Simulation summary

r2SCAN run on amorphous phase of In-Ga-Zn-O with 10:1:1 cation stoichiometry, In atom (bonded to 5 O; 3.54 Å from the defect) (the lower in coupling of 2 such) at an O vacancy (charge 0; the missing O was bonded to 3 In and 1 Ga; nearest metals Ga at 1.7 Å, In at 1.9 Å, In at 2.4 Å, In at 2.9 Å and In at 3.5 Å) (remark: such values missed their lab check, which had only other elements; a learned potential made the glass) finished: quadrupole coupling C_Q of ¹¹⁵In = -351 MHz, field-gradient asymmetry η = 0.54
r2SCAN run on amorphous indium zinc oxide with an atomic In:Zn ratio of 5:1, In atom (bonded to 5 O; 2.84 Å from the defect) at interstitial H (charge -1; as H on metal; nearest metals In at 1.8 Å, In at 2.2 Å, In at 2.8 Å, In at 3.0 Å and In at 3.3 Å) (remark: such values missed their lab check, which had only other elements; a learned potential made the glass; the structure isn't a minimum in HSE06; usually not the lowest form at this charge) finished: quadrupole coupling C_Q of ¹¹⁵In = 269 MHz, field-gradient asymmetry η = 0.38
r2SCAN run on amorphous phase of In-Ga-Zn-O with 3:2:1 cation stoichiometry, In atom (bonded to 5 O; 3.91 Å from the defect) at an O vacancy holding one H (charge -1; as H on metal; the missing O was bonded to 1 In and 2 Ga; nearest metals Ga at 1.8 Å, In at 2.4 Å, Ga at 2.8 Å, In at 3.4 Å and Ga at 3.5 Å) (remark: such values missed their lab check, which had only other elements; a learned potential made the glass; it may ionize in a larger cell; metals trap two of the electrons, and in HSE06 such forms are almost never as stable as charge +1) finished: quadrupole coupling C_Q of ¹¹⁵In = 240 MHz, field-gradient asymmetry η = 0.26
r2SCAN run on amorphous InGaZnO4, In atom (bonded to 6 O; to 5 O without the defect; 2.85 Å from the defect) at interstitial H (charge -1; as a hydroxyl; nearest metals Ga at 2.6 Å, Ga at 2.7 Å, In at 2.9 Å, Ga at 3.0 Å and Ga at 3.4 Å) (remark: such values missed their lab check, which had only other elements; a learned potential made the glass; metals trap two of the electrons, and in HSE06 such forms are almost never as stable as charge +1; includes a lasting rearrangement of the glass) finished: quadrupole coupling C_Q of ¹¹⁵In = 312 MHz, field-gradient asymmetry η = 0.33
LAK on r²SCAN geometries run on amorphous phase of In-Ga-Zn-O with 3:1:1 cation stoichiometry, In atom (bonded to 5 O; to 4 O without the defect; 2.99 Å from the defect) at interstitial H (charge -1; as a hydroxyl; nearest metals Ga at 2.4 Å, Ga at 2.4 Å, In at 3.0 Å, In at 3.0 Å and Zn at 3.3 Å) (remark: such values missed their lab check, which had only other elements; a learned potential made the glass; metals trap two of the electrons, and in HSE06 such forms are almost never as stable as charge +1; includes a lasting rearrangement of the glass) finished: quadrupole coupling C_Q of ¹¹⁵In = -252 MHz
HSE06 on r²SCAN geometries run on amorphous phase of In-Ga-Zn-O with 2:3:1 cation stoichiometry, In atom (bonded to 6 O at 2.09 to 2.36 Å), quenched sample no. 3, free of defects (remark: such values missed their lab check, which had only other elements; a learned potential made the glass) finished: quadrupole coupling C_Q of ¹¹⁵In = -92 MHz
HSE06 on r²SCAN geometries run on amorphous indium zinc oxide with an atomic In:Zn ratio of 2:1, In atom (bonded to 6 O at 2.06 to 2.53 Å), quenched sample no. 7, free of defects (remark: such values missed their lab check, which had only other elements; a learned potential made the glass) finished: quadrupole coupling C_Q of ¹¹⁵In = -285 MHz
HSE06 on r²SCAN geometries run on amorphous indium gallium oxide with an atomic In:Ga ratio of 3:1, In atom (with a share of the trapped electrons; neighbours O at 2.12, 2.15, 2.19 and 2.23 Å; nearest metal In at 2.91 Å; 5.06 Å from the defect) at an O vacancy holding one H (charge -1; as H on metal; the missing O was bonded to 3 In and 1 Ga; nearest metals In at 1.9 Å, In at 2.0 Å, Ga at 2.1 Å, In at 2.7 Å and Ga at 3.7 Å) (remark: such values missed their lab check, which had only other elements; a learned potential made the glass; it may ionize in a larger cell; metals trap two of the electrons, and in HSE06 such forms are almost never as stable as charge +1) finished: quadrupole coupling C_Q of ¹¹⁵In = 276 MHz, field-gradient asymmetry η = 0.44
r2SCAN run on amorphous phase of In-Ga-Zn-O with 5:1:6 cation stoichiometry, In atom (bonded to 6 O; 3.39 Å from the defect) at an O vacancy (charge 0; the missing O was bonded to 2 In and 2 Zn; nearest metals In at 1.6 Å, In at 1.9 Å, Zn at 2.3 Å, Zn at 2.7 Å and Zn at 2.9 Å) (remark: such values missed their lab check, which had only other elements; a learned potential made the glass) finished: quadrupole coupling C_Q of ¹¹⁵In = -118 MHz, field-gradient asymmetry η = 0.56
r2SCAN run on amorphous phase of In-Ga-Zn-O with 4:2:3 cation stoichiometry, In atom (with a share of the trapped electrons; neighbours O at 2.21, 2.25, 2.25 and 2.35 Å; nearest metal In at 2.86 Å; 1.75 Å from the defect) at an O vacancy (charge 0; the missing O was bonded to 2 In and 1 Zn; nearest metals In at 1.8 Å, Zn at 2.0 Å, In at 2.1 Å, In at 3.5 Å and Ga at 3.5 Å) (remark: such values missed their lab check, which had only other elements; a learned potential made the glass; the sign means little, as η is near 1) finished: quadrupole coupling C_Q of ¹¹⁵In = -193 MHz, field-gradient asymmetry η = 0.98
LAK on r²SCAN geometries run on amorphous indium gallium oxide with an atomic In:Ga ratio of 1:1, In atom (bonded to 6 O; 3.38 Å from the defect) at an O vacancy holding two H (charge 0; as two H on metals; the missing O was bonded to 3 In and 1 Ga; nearest metals In at 1.9 Å, In at 2.1 Å, Ga at 2.4 Å, In at 2.5 Å and In at 3.9 Å) (remark: such values missed their lab check, which had only other elements; a learned potential made the glass) finished: quadrupole coupling C_Q of ¹¹⁵In = 109 MHz
r2SCAN run on amorphous indium zinc oxide with an atomic In:Zn ratio of 1:1, In atom (with a share of the trapped electrons; neighbours O at 2.10, 2.13 and 2.24 Å; nearest metal In at 3.11 Å; 2.22 Å from the defect) at interstitial H (charge -1; as a hydroxyl; nearest metals In at 2.2 Å, Zn at 2.3 Å, Zn at 2.3 Å, Zn at 2.5 Å and Zn at 2.8 Å) (remark: such values missed their lab check, which had only other elements; a learned potential made the glass; it may ionize in a larger cell; metals trap two of the electrons, and in HSE06 such forms are almost never as stable as charge +1) finished: quadrupole coupling C_Q of ¹¹⁵In = -265 MHz, field-gradient asymmetry η = 0.84